{"compound": "a Si dangling bond (backed by three O) near the interface of SiO2 on Si(001) (model 2)", "system": "2.6 Å into the amorphous SiO2 from interface 1, total charge 0, reaction: Si• + NH3 → Si-NH2 + H", "method": "RPBE", "remark": "one path at one site in one model; the released atom ends up bonded, not free; an end point may not be fully relaxed; a higher saddle may be missing; more than one step, with one saddle converged; not checked against measurements", "forward barrier [eV]": 0.72}
{"compound": "Ti in place of one Rh atom 2.2 Å below the stepped Rh(211) surface", "method": "BEEF-vdW on rescaled rev-vdW-DF2 geometries", "remark": "the same calculation in rev-vdW-DF2 missed its lab check on pure metals", "substitution energy (Ti taken from solid Ti, Rh returned to solid Rh) [eV]": -2.66, "segregation energy (from the like site 4.5 Å deep, negative if this site is favored) [eV]": -0.45}
{"compound": "Ta₂O₅ glass", "system": "reaction Ta-O + H2 → Ta-H + H-O of one molecule with one Ta-O bond, at one 2.05 Å bond picked as typical, with the attacked Ta bonded to 6 O, and the leaving O to 3 Ta at angles of 108° and 124° to the bond", "method": "PBE0-D3(BJ) on r2SCAN+rVV10 geometries", "remark": "a learned potential made the glass", "calculated gap of the cell at Γ (before the molecule comes) [eV]": 5.52, "calculated gap of the cell at Γ (with the molecule beside it, before it reacts) [eV]": 5.51}
{"compound": "an isolated pair of neutral Ti and Hf atoms", "system": "lowest electronic state found, relative to the separate atoms", "method": "scalar-relativistic Hartree-Fock", "remark": "not checked against measurements", "interaction energy (0.7 Å apart) [eV]": 626.6, "interaction energy (0.8 Å apart) [eV]": 368.1, "interaction energy (0.9 Å apart) [eV]": 221.9}
{"compound": "GaN(10-10), with one F on each top Ga and one H on each top N", "system": "band of the Ga-F stretch of F bonded to Ga (6 modes per cell), 1.0 nm² cell", "method": "PBEsol", "harmonic wavenumber (intensity-weighted mean) [cm-1]": 635}
{"compound": "underdense amorphous InGaZnO₄ of density 4.75 g/cm³", "system": "Ga atom (bonded to 4 O; 2.68 Å from the defect) at interstitial H (charge -1; as H on metal; nearest metals In at 1.8 Å, Ga at 2.7 Å, Zn at 2.8 Å, Ga at 3.1 Å and In at 3.3 Å)", "method": "r²SCAN", "remark": "such values missed their lab check; a learned potential made the glass; usually not the lowest form at this charge", "quadrupole coupling C_Q of ⁷¹Ga [MHz]": -14.4, "field-gradient asymmetry η": 0.12}
{"compound": "ordered Hf₀.₅Zr₀.₅O₂", "space_group": "Pc", "system": "pair made of Al substituting for Hf and F substituting for O (Al_Hf–F_O), an ordered alloy, in its lowest form at each charge", "method": "r²SCAN", "remark": "not checked against measurements", "relaxation volume (charge -1, Fermi level at the valence band top) [Å³]": 0.9, "relaxation volume (charge -1, Fermi level at the conduction band bottom) [Å³]": -1.1}
{"compound": "removal of SiH₃ from gaseous In(SiH₃)₃ to leave In(SiH₃)₂", "method": "B2GP-PLYP-D3(BJ)//ωB97X-D3(BJ)", "remark": "not checked against measurements", "bond dissociation energy at 0 K [eV]": 2.58}
{"compound": "amorphous HfO2 with 6.7 OH per nm²", "system": "reaction [C4H10O3P]H* + Hf(MeCp)2Me(OMe) → [C4H10O3P]Hf(MeCp)2(OMe)* + CH4 (Hf(MeCp)2Me(OMe) = methoxo(methyl)bis(methylcyclopentadienyl)hafnium) at a full inhibitor layer of butylphosphonic acid (bound by BuPO3H2 + OH* → PC4H10O3* + H2O; 3.3 per nm²), 1.19 nm² cell, gas at 10 Pa", "method": "transition-state theory on ωB97M-V//r2SCAN+rVV10", "remark": "not checked against measurements; one patch of a glass that a learned potential made; other bonds change too; with estimated vibrations", "log10 of the reverse rate constant in s⁻¹ (250 °C)": 1.1}
{"compound": "compacted amorphous SiO₂", "system": "one Ne atom, at one cell's bottleneck, centred 1.93 Å from the nearest atom of the undisturbed glass, closest contact Ne to O 2.20 Å", "method": "PBE0-D3(BJ) on r2SCAN+rVV10 geometries", "remark": "not checked against measurements; the glass is a bond-switching model", "barrier to permeation (highest point of the easiest path through the glass, relative to the free gas) [eV]": 1.29, "barrier to diffusion (highest point of the easiest path through the glass, relative to the lowest site) [eV]": 1.20}
{"compound": "gas-phase reaction SnCl3(NHiPr) → SnHCl3 + HN=CMe2", "method": "PBE0-D3(BJ)", "remark": "not checked against measurements", "reaction enthalpy at 298 K [kJ/mol]": 93.7, "reaction entropy at 298 K and 1 bar [J/(mol K)]": 174}
{"compound": "surface-bound atomic phosphorus on iridium (111)", "system": "1.7 P atoms/nm², most stable site", "method": "rev-vdW-DF2", "vibrational frequency of P in the fixed host (lowest of three modes) [cm⁻¹]": 231, "vibrational frequency of P in the fixed host (middle of three modes) [cm⁻¹]": 234, "vibrational frequency of P in the fixed host (highest of three modes) [cm⁻¹]": 375}
{"compound": "ZrSiO4", "space_group": "I41/amd", "system": "La on Zr's site, in its lowest form at each charge", "method": "HSE06", "remark": "not checked against measurements", "transition level above valence band (0/-1) [eV]": 0.47, "pressure coefficient of the transition level's height above the valence band (0/-1) [meV/GPa]": -3, "pressure coefficient of the transition level's depth below the conduction band (0/-1) [meV/GPa]": 31}
{"compound": "β-Si3N4(0001) with 6.0 NH2 and 6.0 NH per nm²", "system": "N atom (in Cl2H2HfN; bonded to 2 H and Hf; accepting an H bond from N) of the adsorbed product of the step N-HfCl3* + NH3 → N-HfCl2(NH2)* + HCl (earlier: HfCl4 binds at N-H and loses Cl as HCl), coverage 0.67 per nm²", "method": "PBEsol ΔSCF on r2SCAN+rVV10 geometries", "remark": "not checked against measurements; the product may have lower forms", "core-level N 1s binding-energy shift (relative to N bonded to 3 H in gaseous NH3) [eV]": -4.29}
{"compound": "the gas-phase dissociative ionization e⁻ + GeMeCl3 → GeMeCl2 + Cl⁺ + 2 e⁻", "method": "B2GP-PLYP-D3(BJ)//ωB97X-D3(BJ)", "remark": "not checked against measurements", "thermochemical threshold energy at 0 K [eV]": 16.89}
{"compound": "hydrogen-terminated silicon (100) 2×1 surface with one hydrogen atom on every dimer atom", "system": "ordered monolayer of the alkene C12H7F17 (Si-H* + R-CH=CH2 → Si-CH2CH2R*, R = 1H,1H,2H,2H-perfluorodecyl), 2.26 molecules per nm², 2 per cell", "method": "r2SCAN+rVV10 on rev-vdW-DF2 geometries", "remark": "this kind of calculation missed its lab check; such changes were mostly too negative", "change in work function on coating (the step in the vacuum level, with no band bending) [eV]": -0.06}
{"compound": "Ru(C6H6)(chd) adsorbed on Ru(0001) precovered with 3.8 CO per nm²", "system": "1.59 nm² cell, chd: 1,3-cyclohexadiene", "method": "r2SCAN+rVV10//rev-vdW-DF2", "remark": "the same calculation in rev-vdW-DF2 missed its lab check on clean surfaces", "adsorption energy (negative if bound) [eV]": -2.42, "change in adsorption energy from the clean surface (positive if weaker) [eV]": -0.28}
{"compound": "clean (110) surface of NiAl", "system": "C atom (bonded to O and Cr, and to Ni of the surface; one of 2 alike) of intact adsorbed Cr(CO)6, coverage 1.08 per nm²", "method": "r2SCAN ΔSCF on r2SCAN+rVV10 geometries", "remark": "its lab check passed, but had no case like this; at best metastable, as a reacted form is lower", "core-level C 1s binding energy (from the Fermi level, calibrated to one measured line) [eV]": 285.46}
{"compound": "bare Mo(110) surface", "system": "O atom (in CO; bonded to C, and to 2 Mo of the surface) of the adsorbed product of the step Ru(dmbd)(CO)3 → Ru(dmbd)(CO)2* + CO* (dmbd = 2,3-dimethylbutadiene), coverage 0.89 per nm²", "method": "PBEsol ΔSCF on r2SCAN+rVV10 geometries", "remark": "its lab check passed, but had no case like this; the product may have lower forms", "core-level O 1s binding energy (from the Fermi level, calibrated to one measured line) [eV]": 531.79}
{"compound": "perovskite SrTiO₃:Zr (1 Zr_Ti per 4 f.u.)", "system": "(111) film at -2% biaxial strain, space group P1, pseudocubic axes a ≤ b ≤ c, single domain at 0 K and fixed strain", "method": "LDA", "remark": "the same calculation in r2SCAN+rVV10 missed its lab check; for one orientation of the dopants; the cell is polar, so this may be a frozen ferroelectric's response; omits the quantum motion that keeps real SrTiO3 non-polar", "lowest principal static permittivity": 74.2, "middle principal static permittivity": 148, "highest principal static permittivity": 268}
{"compound": "dissociative electron capture by gaseous RuF(CO)₂ to give Ru(CO)₂⁻ and atomic fluorine", "method": "PBE0-D3(BJ)//ωB97X-D3(BJ)", "remark": "not checked against measurements", "thermochemical threshold energy at 0 K [eV]": 3.41}
{"compound": "wurtzite aluminium nitride", "space_group": "P6₃mc", "system": "Zn substituting for Al (Zn_Al)", "method": "r2SCAN with HSE06 band edges + a polaron self-interaction correction", "remark": "the host's gap may be too narrow; this method missed its lab check", "transition level above valence band (0/-1) [eV]": 1.29, "transition level below conduction band (0/-1) [eV]": 4.31, "experimental value": "AlN (wurtzite, P63mc): defect level above the valence band 740 meV (film, for Zn, acceptor, photoluminescence)"}
{"compound": "clean monoclinic WO₃(001)", "system": "ordered monolayer of the carboxylic acid C13H10O2 (R-COOH → RCOO* + H*, R = biphenyl-4-yl, H* on a surface anion), 3.69 molecules per nm², 2 per cell", "method": "BEEF-vdW on rev-vdW-DF2 geometries", "remark": "not checked against measurements; protons moved, so the layer isn't quite the equation's product", "reaction energy per molecule (from the uncoated surface and the gas, negative if favourable) [eV]": -1.26}
{"compound": "SiMe3Cl adsorbed on bare β-Ga2O3(010)", "system": "coverage 0.73 per nm², reacted: split into SiC3H9 (on O) and Cl (on Ga), 1 Si-Cl bond opened", "method": "ωB97M-V//r2SCAN+rVV10", "remark": "not checked against measurements; the surface is metastable, as it has a lower form; other products may be lower", "reactive adsorption energy from the gas (negative if exothermic) [eV]": -2.97}
{"compound": "gas-phase reaction e + FCO → CO + F⁺ + 2e", "method": "ωB97M-V//ωB97X-D3(BJ)", "remark": "not checked against measurements", "thermochemical threshold energy at 0 K [eV]": 18.90}
{"compound": "the gas-phase dissociative ionization e⁻ + Ta(NtBu)(NH2)2 → Ta(NtBu)(NH2) + NH2⁺ + 2 e⁻", "method": "PBE0-D3(BJ)//ωB97X-D3(BJ)", "remark": "not checked against measurements", "thermochemical threshold energy at 0 K [eV]": 15.60}
{"compound": "In-Zn-O in the amorphous phase (In:Zn at. ratio 1:1)", "system": "O atom (neighbours In at 2.09 Å (which has 4 O), In at 2.12 Å (5 O), In at 2.19 Å (6 O), Zn at 2.30 Å (5 O); 2.5 Å from the defect) at interstitial H (charge -1; as H on metal; nearest metals In at 2.0 Å, In at 2.0 Å, Zn at 2.8 Å, In at 2.9 Å and In at 3.8 Å)", "method": "LAK on r2SCAN geometries", "remark": "such values missed their lab check; a learned potential made the glass; usually not the lowest form at this charge", "quadrupole coupling C_Q of ¹⁷O [MHz]": 3.11, "field-gradient asymmetry η": 0.22}
{"compound": "bare (0001) surface of α-Al₂O₃", "system": "reaction MoF6 → MoF5* + F* (dissociative adsorption), 1.37 nm² cell", "method": "rev-vdW-DF2//r2SCAN+rVV10", "remark": "not checked against measurements", "reaction energy (from the separated reactants to the product, at the best site found) [eV]": -3.36}
{"compound": "decomposition of adsorbed Al(C₂H₅)Br to adsorbed AlBr and adsorbed C₂H₅ on Al/Sc-terminated Al₃Sc(111)", "method": "harmonic transition-state theory on RPBE//rev-vdW-DF2", "log10 of the forward rate constant in s⁻¹ (200 °C)": -1.3, "log10 of the forward rate constant in s⁻¹ (300 °C)": 0.9, "log10 of the forward rate constant in s⁻¹ (400 °C)": 2.5, "log10 of the backward rate constant in s⁻¹ (300 °C, per site at unit coverages)": 5.2}
{"compound": "W", "space_group": "Im-3m", "system": "N migration by the interstitial mechanism, path: the lowest for long-range travel", "method": "RPBE", "remark": "the same calculation in PBEsol missed its lab check", "lowest principal value of the saddle's elastic dipole less the ground state's orientation average (positive if it expands the crystal) [eV]": -1.2, "middle principal value of the saddle's elastic dipole less the ground state's orientation average (positive if it expands the crystal) [eV]": 5.2, "highest principal value of the saddle's elastic dipole less the ground state's orientation average (positive if it expands the crystal) [eV]": 5.2}
{"compound": "gas-phase dissociative ionization e⁻ + SnMe(NH2)3 → Sn(NH2)3 + CH3⁺ + 2 e⁻", "method": "B2GP-PLYP-D3(BJ)//ωB97X-D3(BJ)", "remark": "not checked against measurements", "thermochemical threshold energy at 0 K [eV]": 12.50}
{"compound": "bare TiN(100) slab", "system": "TiCl4 adsorbed on a full inhibitor layer of bis(dimethylamino)dimethylsilane (bound by SiMe2(NMe2)2 → SiC4H12N* + C2H6N*; 1.1 per nm²), 1.78 nm² cell, gas at 10 Pa", "method": "transition-state theory on rev-vdW-DF2//r2SCAN+rVV10", "remark": "not checked against measurements; with estimated vibrations", "log10 of the equilibrium fractional coverage by the intact molecule, ignoring reactions (250 °C)": 0.0}